First-principles data

With HSE06+D3, we obtain for C7H8Cl2O4 [C2, #5] a shortest Cl nearest-neighbour distance of 1.755 Å and a maximum first-shell bond length around chlorine of 1.758 Å.
Calculations on LaCN2Cl [P21/m] with PBEsol yield a shortest Cl nearest-neighbour distance of 3.007 Å and a maximum first-shell bond length around chlorine of 3.430 Å.